Formula  Case  Functional  Maximum C-Ru-C angle [°]
gaseous RuBr(CO)4⁻  singlet, anion of: bromotetracarbonylruthenium  ωB97X-D3(BJ)  120